CaCl2 in P42/mnm by r2SCAN+rVV10 shifted to the HSE06 gap -> refractive index at 589 nm (E ⊥ c) 1.66, refractive index nc at 589 nm 1.68; vs experimental value: CaCl2 (hydrophilite, Pnnm): refractive index 1.605 (at 589 nm); CaCl2 (phase not stated): refractive index 1.52 (orthorhombic)